Calculated properties

c-boron nitride, Ru incorporated on the B sublattice, charge +1
functional: DFT (r2SCAN)
Ru displacement from the ideal lattice site: 0.00 Å

gas-phase dissociative electron attachment e⁻ + HfCp2(OMe)2 → HfCp(OMe)2 + Cp⁻
functional: r2SCAN-D4//ωB97X-D3(BJ)
remark: not checked against measurements
thermochemical threshold at 0 K: 1.76 eV

the aqueous cleavage of the Si-F bond of SiF3-F by HO2⁻ (keeping its O-O bond), 3 further explicit waters, etchant at 1 mol/L, an alternative to the lowest path found, associative path
functional: DLPNO-CCSD(T)/CBS//B3LYP-D4 plus ωB97M-V/SMD solvation
remark: this method missed its lab check; rough, as a constrained structure stands in for a saddle
ΔG‡ at 25 °C (maximum rise in G from the reactants or any prior minimum): 79.9 kJ mol⁻¹

Si in Fd-3m, ordered alloy with Se on 1 of 16 Si sites, neutral Si15Se cell of symmetry F-43m, in tension along [111], other stresses relaxed
functional: DFT (r2SCAN)
remark: the structure may change to another form before the highest stress
transverse strain ε_[1-10] under an applied tensile strain of 15%: -2.5 %
transverse strain ε_[1-10] under an applied tensile strain of 17.5%: -2.6 %
transverse strain ε_[1-10] under an applied tensile strain of 18.8%: -2.6 %
transverse strain ε_[1-10] under an applied tensile strain of 20%: -2.6 %

single O2 molecule in an interstitial position in low-density (5.53 g/cm³) amorphous InGaZnO4, mean over sites beside voids
functional: hybrid DFT (HSE06)
remark: a learned potential made the glass; not checked against measurements, and a related check on crystals missed
effective Hubbard correlation energy U of the defect: 0.20 eV

the gas-phase reaction RuCp2 + SiF(OSiH3)3 → RuCpF + Si(OSiH3)3(cyclo[CHCHCHCHCH]), second reactant: a molecular model of a fluoride; surface modeled: silica
functional: r2SCAN-D4//ωB97X-D3(BJ)
remark: not checked against measurements
enthalpy of the singlet transition state for step 2 of 2 relative to the separated reactants at 298 K: 213.3 kJ mol⁻¹

gas-phase reaction Mo(CH2CHCH2)Cp(CO)2 → Mo(CH2CHCH2)(CO)2 + Cp
functional: a collision-limit estimate on CCSD(T)//PBE0-D3(BJ) with Lindemann falloff
remark: not checked against measurements; a ground state's spin is unsure
lg(k_upper / s⁻¹) at 300 °C, 100 Pa of N2: -23.9

MoO2Cl2 adsorbed on the O-precovered (12.1 nm⁻²), Si-terminated (112) surface of tetragonal MoSi2, 1.24 nm² cell
functional: r2SCAN+rVV10//rev-vdW-DF2
remark: the same calculation in rev-vdW-DF2 missed its lab check on clean surfaces; the surface itself rearranges; an adsorbed state may be short-lived; it may split as it lands; the layer has a lower arrangement that the search missed; may include a further rebuilding of the surface
adsorption energy, with more negative values meaning stronger binding: -1.60 eV

wurtzite AlN with Gd on 33.3% of the cation sites, (0001) film at -1% biaxial strain, one quasi-random Al32Gd16N48 cell
functional: DFT-PBEsol
remark: not checked against measurements
piezoelectrically stiffened longitudinal sound velocity along the c axis: 6.78 km/s

gas-phase dissociative ionization e⁻ + Rh(CO)(PMe3) → Rh(PMe3) + CO⁺ + 2 e⁻
functional: B2GP-PLYP-D3(BJ)//ωB97X-D3(BJ)
remark: not checked against measurements
thermochemical threshold at 0 K: 15.93 eV

(2×1)-reconstructed Si0.5Ge0.5(001) surface terminated with hydrogen except at the reaction site, band of the umbrella of SiH3 bonded to Si (2 modes per cell) at the reacting site after the step Si2H6(g) → SiH3* + SiH3* (at the two atoms of one dimer (bare Si and bare Si)), 2.5 nm² cell
functional: DFT-PBEsol
remark: not checked against measurements; the product may have lower forms
absolute IR intensity A per cell (E-field perpendicular to the surface): 170 km/mol

HF-induced Si–C bond scission in SiF3–CH3 (low-k OSG cluster model) in water, 6 further explicit waters, etchant at 1 mol/L, associative path
functional: r2SCAN-D4/SMD//B3LYP-D4
remark: this method missed its lab check
complexation free energy at 25 °C (reactant complex minus separated reactants): 27.1 kJ mol⁻¹
Gibbs free energy difference ΔG at 25 °C of transition state 1 (Si-F formation accompanied by H transfer) with respect to the sum of the isolated reactants: 38.2 kJ mol⁻¹
relative free energy ΔG of the adduct IM1 at 25 °C (separated reactants taken as zero): 9.1 kJ mol⁻¹
Gibbs free energy of TS2 (Si–O bond formation) relative to the separated reactants at 25 °C: 55.8 kJ mol⁻¹
ΔG(IM2) relative to isolated reactants (adduct, T = 25 °C): 38.3 kJ mol⁻¹
Gibbs energy of the third transition state relative to the separated reactants (Si-C breaks and H transfer, 25 °C): 128.7 kJ/mol

Ga- and Nb-codoped o-ZrO2 (Pca2₁), Ga at 3.12% and Nb at 3.12% of the cation sublattice, stress-free, one quasi-random Zr30GaNbO64 cell, single domain, axis 1 the long one and 3 along the polarization as counted from fluorite
functional: DFT-PBEsol
remark: not checked against measurements
stiffness tensor element c11: 340 GPa
stiffness tensor element c22: 365 GPa
stiffness tensor element c33: 363 GPa
stiffness tensor element c23: 122 GPa
stiffness tensor element c13: 103 GPa
stiffness tensor element c12: 131 GPa

isolated Cu adatom on Al(110)
functional: r2SCAN+rVV10
remark: the adatom is metastable, as it's lower once it enters or rearranges the surface
minimum adatom–Al distance in the ground-state adsorption geometry: 2.39 Å
h_ad at the global-minimum site (zero at the clean surface's outermost atom): 0.87 Å
Bader charge at the preferred adsorption site: -1.72 e
adatom local spin magnetic moment, magnitude, by Hirshfeld analysis at the energetically most favorable site: 0.00 Bohr magnetons

amorphous HfO2 with 6.7×10¹⁴ OH/cm², reaction O-H* + Hf(MeCp)2Me(OMe) → O-Hf(MeCp)2(OMe)* + CH4 (Hf(MeCp)2Me(OMe) = methoxo(methyl)bis(methylcyclopentadienyl)hafnium) at a full inhibitor layer of butylphosphonic acid (bound by BuPO3H2 + OH* → PC4H10O3* + H2O; 3.3 per nm²), 1.19 nm² cell, gas at 10 Pa
functional: transition-state theory on ωB97M-V//r2SCAN+rVV10
remark: not checked against measurements; a spectator ligand has slipped on or left its metal; an unconfirmed saddle; one patch of a glass that a learned potential made; the separated products may be too high; with estimated vibrations
common logarithm of the net per-site reaction rate in s⁻¹ at 150 °C, competition from other reactions ignored: -24.5
common logarithm of the net per-site reaction rate in s⁻¹ at 250 °C, competition from other reactions ignored: -20.7
common logarithm of the net per-site reaction rate in s⁻¹ at 350 °C, competition from other reactions ignored: -18.1

amorphous Ga-Zn oxide (Ga:Zn = 1:5), Zn atom (neighbours O at 1.92, 1.96 and 1.98 Å; nearest metal Zn at 2.64 Å; 2.08 Å from the defect) at an O vacancy (charge +1; the missing O was bonded to 4 Zn; nearest metals Zn at 1.7 Å, Zn at 1.9 Å, Zn at 2.1 Å, Zn at 2.5 Å and Zn at 3.4 Å)
functional: DFT (r2SCAN)
remark: not checked against measurements; a learned potential made the glass; the isotropic part lacks core polarization; this form is never the stable one in HSE06
⁶⁷Zn isotropic hf coupling: 119 MHz
principal value of A(⁶⁷Zn) with the smallest magnitude: 109 MHz
intermediate-magnitude ⁶⁷Zn A-tensor principal component: 113 MHz
largest-magnitude principal component of the zinc-67 hyperfine interaction: 136 MHz

ditantalum nitride (Ta2N) in P-31m, Sn incorporated on the N sublattice, the lowest of the inequivalent sites, rich limits set by the pure elements or spontaneous vacancies, ignoring other compounds
functional: optB86b-vdW on r2SCAN geometries
remark: not checked against measurements
solution energy of Sn under Ta-rich conditions, relative to bulk Sn: 7.09 eV
solution energy of Sn under N-rich conditions, relative to bulk Sn: 10.18 eV

Cu on In's site with added H near the interface of amorphous Al2O3 on bixbyite In2O3(001), 3.7 Å into the bixbyite In2O3 from interface 1
functional: TASK
remark: one site in one model; the same calculation in HSE06 missed its lab check
E(+1/0) − E_V in bixbyite In2O3: 0.83 eV

amorphous mixed oxide of indium, gallium and zinc in the atomic proportions 1:2:1, In atom (neighbours O at 2.07, 2.07, 2.13, 2.22, 2.40 and 2.47 Å; nearest metal Ga at 3.11 Å; 4.64 Å from the defect) at an O vacancy (charge +1; the missing O was bonded to 1 In and 2 Ga; nearest metals Ga at 1.6 Å, Ga at 2.8 Å, In at 2.8 Å, In at 2.9 Å and Zn at 3.2 Å)
functional: LAK on r2SCAN geometries
remark: not checked against measurements; a learned potential made the glass; the isotropic part lacks core polarization; this form is never the stable one in HSE06
a_iso(¹¹⁵In): 119 MHz
A_min(¹¹⁵In) (hyperfine principal value of smallest magnitude): 118 MHz
¹¹⁵In A-tensor principal value (middle by absolute value): 118 MHz
largest-magnitude principal value of the ¹¹⁵In hyperfine tensor: 120 MHz

a free-standing (211) film of 4 cation layers cut from antipolar orthorhombic (Pbca) Hf0.5Zr0.5O2, indexed on a 10.0 × 5.2 × 5.1 Å cell, Hf and Zr in alternate planes, bare
functional: one-shot HSE06 on r2SCAN+rVV10 orbitals and geometries
remark: not checked against measurements; the k-mesh can miss a band edge
ionization energy of the surface with the higher vacuum level: 7.83 eV
IE (lower-E_vac face): 7.80 eV
electron affinity (EA) at the higher-vacuum-level face: 2.52 eV
EA (lower-vacuum-level face): 2.49 eV
theoretical band gap (counting any surface states): 5.31 eV

B2 on the silicon-terminated PtSi(011) surface, Miller index referred to axes b < a < c
functional: rev-vdW-DF2
sum of net atomic Bader charges over the adsorbate: -0.87 e
ΔWF on adsorption, 1.58 nm² per adsorbate: 0.02 eV
maximum harmonic vibrational wavenumber of the adsorbate: 1060 cm^-1

Zn(C2H5)(1,1,1,5,5,5-hexafluoro-2,4-pentanedionate) on the Ir(111) surface, hfac: hexafluoroacetylacetonate
functional: r2SCAN+rVV10//rev-vdW-DF2
remark: the same calculation in rev-vdW-DF2 missed its lab check; some starts fell apart, so it may be short-lived
adsorption energy, with more negative values meaning stronger binding: -3.47 eV
formation energy relative to Zn(s), CH4(g), H2O(g), HF(g) and H2(g): 8.81 eV

single Ir atom on freestanding 1T-ZrS2 monolayer with two S vacancies at nearest sites on opposite faces, where it lands, in a periodic sheet of 46 atoms
functional: HSE06+rVV10 on r2SCAN+rVV10 geometries
remark: the spin state depends on the k-mesh
top filled electronic level, measured from the vacuum level on the side where the atom sits: -5.23 eV
bottom empty electronic level, measured from the vacuum level on the side where the atom sits: -4.86 eV

the aqueous equilibrium [Si(C6H4O2)(OH)3]⁻ ⇌ [SiO(C6H4O2)(OH)2]²⁻ + H⁺, ligand, in any protonation state: catecholate
functional: PBE0-D3(BJ)/SMD//B3LYP-D4 with no outer waters and a literature proton hydration energy
remark: the same calculation in ωB97M-V/SMD missed its lab check; the method's mean absolute error on like measurements is 4.1 log units
pK_a at 25 °C: 22.2